Computed values

solid Mg(C9H15BN)2 (C9H15BN has SMILES CC1=CB(N(C)C)C=C(C)[CH-]1), molecular crystal in the P21/c structure, primitive cell of 2 formula units; r2SCAN-D4//rev-vdW-DF2 (remark: the same calculation in rev-vdW-DF2 missed its lab check on differences between like compounds); ΔE_sub (static, no vibrations): 115.8 kJ mol⁻¹; solid-to-gas enthalpy change at 298 K: 110.9 kJ mol⁻¹; D4 dispersion contribution to the static sublimation energy: 72.9 kJ mol⁻¹
cleavage of the Ti–O bond of the titanium silicate cluster model TiF₃-OSi(OH)₃ by HF₂⁻ in water, extra explicit waters: 3, etchant: 1 M, path: new group binds to the metal first; ωB97M-V/SMD//B3LYP-D4 (remark: this method missed its lab check; includes the metal's uptake of water; the metal may hold too few waters; forms with a further bridge, which can be much lower, were left out); ΔEel of INT3 relative to the separated reactants, bond intact and a new non-water group on the metal: -167.2 kJ mol⁻¹; electronic energy change from the isolated reactants to the fourth TS (cleavage of the titanium–oxygen bond): -135.8 kJ mol⁻¹; relative electronic energy of the product complex (separated reactants set to zero): -168.8 kJ mol⁻¹
AlCl₂* → AlCl* + Cl* over the clean Al-terminated D023-ZrAl₃(110) surface; harmonic transition-state theory on RPBE//rev-vdW-DF2; 200 °C forward rate constant, log10(k/s⁻¹): 10.2; 300 °C forward rate constant, log10(k/s⁻¹): 10.7; 400 °C forward rate constant, log10(k/s⁻¹): 11.0; log10 of the reverse reaction rate per site in s⁻¹ at unit coverages and 300 °C: 10.8
clean GaN(101̄0) slab, band of the Ga-N stretch of N bonded to three Ga and Hf (mixed with the symmetric Hf-N stretch of N bonded to three Ga and Hf; the higher in wavenumber of 2 such; one mode per cell) at the reacting site after the step HfCl4 → HfCl3* + Cl*, slab model with a cell area of 1.0 nm²; PBEsol (remark: the product may have lower forms); d_avg of the bonds involved in the stretching mode: 1.981 Å
alpha-tin monoxide (space group P4/nmm), vacancy–nitrogen defect pair (V_O–N_O), charge -1, atom: Sn with 1 N at 2.15 Å and 2 O at 2.27 to 2.32 Å, 2.2 Å from the defect; PBEsol ΔSCF on r2SCAN geometries (remark: such values missed their lab check, which had only other elements); Sn 3d core-level binding energy shift from the defect-free crystal: -0.75 eV
CH2CHCCH adsorbed on Ir(100); rev-vdW-DF2 (remark: this method missed its lab check); Ead (negative = bound): -4.53 eV; E_f (vs. CH₄(g), H₂(g)): 2.37 eV
C (space group Fd-3m), S on C's site next to S on C's site, charge -1, spin 1/2, about Cs symmetry, nucleus: S with 6 C at 1.66 to 2.10 Å and 1 S at 2.35 Å, part of the defect and with the most spin; DD-PBE0 on HSE06 geometries; e²Qq/h of ³³S: 32.0 MHz; N↑ − N↓ in the atom's Voronoi cell: 0.277 electrons
ring cleavage of surface-bound cyclo[C(O)CHCHCHCHCH] to give the open-chain species CHCHCHCHCHCO* on Rh(100); rev-vdW-DF2; stretched C–C distance of the dissociating bond in the transition state: 1.97 Å; ν‡ (magnitude of the imaginary frequency, fixed slab): 281 cm^-1; total net Bader charge of the adsorbed species in the TS geometry: -0.40 e; zero-point energy correction to the forward activation energy: -0.05 eV
α-cristobalite SiO₂(101) surface with 4.9 single silanol groups per nm², band of the O-H stretch of hydrogen-bonded OH bonded to Si (2 modes per cell) at the reacting site before the step O-Hf(C5H5)(OH)2* + H2O → O-Hf(OH)3* + CpH (earlier: HfCp(NMe2)3 binds at O-H and loses NMe2 as HNMe2, then H2O replaces the grafted group's NMe2 with OH, releasing HNMe2 (twice)), slab model with a cell area of 1.6 nm²; r2SCAN+rVV10; d_avg of the bonds involved in the stretching mode: 0.981 Å; Cartesian spring constant between the bonded atoms along the internuclear axis: 40.0 eV/Å²; H···O hydrogen-bond length: 1.78 Å
a-Ga₂O₃, Ga atom (neighbours O at 1.82, 1.88 and 1.92 Å; H at 1.54 Å; nearest metal Ga at 3.15 Å; 1.54 Å from the defect) at an O vacancy holding one H (charge -1; as H on metal; the missing O was bonded to 3 Ga; nearest metals Ga at 1.7 Å, Ga at 1.9 Å, Ga at 2.1 Å, Ga at 3.1 Å and Ga at 3.3 Å); LAK ΔSCF on r2SCAN geometries (remark: not checked against measurements; a learned potential made the glass; metals trap two of the electrons; includes a lasting rearrangement of the glass; without the cell's charged background, about 0.2 eV higher per unit of positive charge); Ga 2p core-level shift (CLS) from the mean Ga binding energy in the pristine film: -0.38 eV
Ta (tantalum) (space group Im3̄m), substitutional beryllium impurity (Be_Ta); r²SCAN (remark: not checked against measurements); Be defect formation energy (reference: elemental bulk Be): 0.97 eV
Ge (germanium), gallium-vacancy complex (V_Ge–Ga_Ge), at the measured lattice, charge 0, spin 1/2, about Cs symmetry, nucleus: Ge with 4 Ge at 2.45 to 2.47 Å, 4.15 Å from the atom with the most spin; DD-PBE0 on HSE06 geometries (remark: sensitive to the k-mesh; rough, as it's sensitive to the k-mesh; the isotropic part lacks core polarization); isotropic hyperfine coupling A_iso of the ⁷³Ge nucleus: -13.6 MHz; ⁷³Ge axial hyperfine parameter b (defined by A∥ = a + 2b): -1.71 MHz
gas-phase ligand exchange AlH(C₂H₅)₂ + AlH₃ → AlH₂(C₂H₅) + AlH₂(C₂H₅); r2SCAN-D4//ωB97X-D3(BJ) (remark: not checked against measurements); enthalpy of reaction at 298 K: -0.3 kJ mol⁻¹
otherwise H-covered Si(110), band of the bend of SiH bonded to three Si (4 modes per cell) at the reacting site after the step Br* + H* → HBr(g) (at two bonded surface atoms (Ge-Br and Ge-H)), 1.3 nm² cell; PBEsol (remark: the product may have lower forms); harmonic band position averaged over modes with intensities as weights: 590 cm^-1
cubic yttrium oxide (space group Ia3̄), germanium–calcium defect pair (Ge_Y–Ca_Y), charge +2, spin 1, on the Y site with 6 O at a mean 2.28 Å and the Y site with 6 O at a mean 2.28 Å, about C1 symmetry, nucleus: O with 4 Y at 2.21 to 2.37 Å, 6.49 Å from the atom with the most spin; r2SCAN on HSE06 geometries (remark: in a test radical the isotropic part was over 25% off the all-electron value); ¹⁷O Fermi contact term: -11.1 MHz; uniaxial hyperfine constant b of the oxygen-17 nucleus (A∥ = a + 2b): -9.96 MHz
layered hexagonal AlN co-doped with 16.7 cat% Mg and 16.7 cat% Hf, held flat, in-plane lattice fixed to that of wurtzite (0001) at +3% biaxial strain, one Al₃₂Mg₈Hf₈N₄₈ special quasirandom structure; r2SCAN+rVV10; effective coordination number of Al: 4.1; mean Al bond length: 1.921 Å; effective coordination number of Mg: 4.5; mean Mg bond length: 2.063 Å; effective coordination number of Hf: 4.6; mean Hf bond length: 2.063 Å
the aqueous oxidation of the Si-C bond of Si(OH)F2-CH2SiH3 (a cluster model of SiC or SiCO) by peracetic acid, 3 further explicit waters, etchant at 1 mol/L, multistep oxidation; ωB97M-V/SMD//B3LYP-D4 (remark: this method missed its lab check; probably too high, as this functional overestimates saddles with a long O-O bond); Gibbs energy of the third transition state relative to the separated reactants (C-O forms, Si-C breaks and O-O breaks, 25 °C): 123.6 kJ/mol
hydroxylated α-Al2O3(0001), with 5.1 terminal OH and 5.1 bridging OH per nm², C atom (in C9H17N2Zr; bonded to H, 2 C and Zr; one of 5 alike) of the adsorbed product of the step O-H* + ZrCp(NMe2)3 → O-Zr(C5H5)(NMe2)2* + HNMe2, coverage 0.73 per nm²; r2SCAN ΔSCF on r2SCAN+rVV10 geometries (remark: not checked against measurements; the product may have lower forms); ΔEB(C 1s) relative to C(H, 2 C, Zr) in gaseous ZrCp(NMe2)3: 0.77 eV; initial-state part of the C 1s shift (relative to C bonded to H, 2 C and Zr in gaseous ZrCp(NMe2)3): 1.43 eV; final-state (screening) part of the C 1s shift (relative to C bonded to H, 2 C and Zr in gaseous ZrCp(NMe2)3): -0.66 eV
TiO₂ (amorphous), reaction Ti-O + CH3OH → Ti-OCH3 + H-O of one molecule with one Ti-O bond, averaged over 3 representative bonds; rev-vdW-DF2 on r2SCAN+rVV10 geometries (remark: the same calculation in r2SCAN+rVV10 missed its lab check on reaction energies; a learned potential made the glass; the search is unsure in glasses with a metal; at some sites the attacked bond doesn't fully break); reaction energy relative to the gas-phase molecule and the pristine glass (negative = exothermic): 2.79 eV
gas-phase formation of SiClF₃ and CH₄ from SiClF₂CH₃ and HF by protonolysis; PW6B95-D3(BJ)//ωB97X-D3(BJ) (remark: the same calculation in ωB97M-V missed its lab check on activation energies); singlet TS enthalpy relative to isolated reactants (T = 298 K): 145.1 kJ mol⁻¹
ferroelectric Pca2_1 HfO₂(001) film sandwiched between Mo(110) electrodes under short-circuit conditions, 8 cation planes thick, bcc Mo strained to fit the film, abrupt single-domain model, polarization counted from cubic fluorite, with 1/2 N added for each outermost cation at its top interface; PBEsol on r2SCAN+rVV10 geometries (remark: not checked against measurements; such voltages were far off in lab checks, mostly with the wrong sign); built-in potential difference at zero D field (electron SBH, top minus bottom): -0.21 V
H₂O + GeF(OH)₂(GeH₃) → GeH₄ + GeF(OH)₃ (in water), 1 molar in pure water, molecules treated as undissociated, explicit solvent omitted; ωB97M-V/C-PCM//B3LYP-D4 (remark: checked against only a few measurements); reaction free energy at 25 °C: -10.3 kJ mol⁻¹
4H-SiC (space group P63mc), B on Si's site next to Ga on Si's site, in its lowest form at each charge; r²SCAN (remark: not checked against measurements); algebraically smallest eigenvalue of Pij, the elastic dipole tensor, in the -1 charge state with EF at the valence-band edge (positive if the crystal expands): -7.9 eV; intermediate principal value of the elastic dipole tensor (positive = expansive) for charge state -1, Fermi level at the VBM: -3.1 eV; largest principal value of the elastic dipole tensor in charge state -1 with the Fermi level at the VBM (positive for lattice expansion): 2.0 eV
cadmium-doped wurtzite ZnO (8.33% of cation sites), (0001) film, +3% epitaxial strain, one Zn₄₄Cd₄O₄₈ SQS supercell; r2SCAN+rVV10; mass density ρ: 5.764 g cm⁻³; effective polar phonon frequency perpendicular to the c axis: 379 cm^-1; effective polar phonon frequency along c: 336 cm^-1